Calculated properties

With r2SCAN+rVV10, we obtain for the ligand transfer F* + Hhfac → hfac* + HF, which hands hfac to a top Hf atom (originally bonded to 5 F and 1 O) on am-HfO2 with 6.7 F per nm² of surface (1.19 nm² slab cell) (remark: this method missed its lab check on barriers; a higher saddle may lie on the way; a lower path may exist; a more strongly bound state lies off this path; one patch of a glass that a learned potential made; the barrier may be largely the molecule's release from another site; the surface is metastable, as it has a lower form) an overall barrier (largest rise from any state to a later one, desorption included) of 1.05 eV.